Simulation summary

Q: What does rev-vdW-DF2 give for CCHCHCHCC on Mo(321)?
A: The nearest-neighbour C_ads–Mo_surf distance is 2.02 Å, the d_max(C-C) within the adsorbate is 1.45 Å and the length of the longest C-H bond within the adsorbed species is 1.10 Å.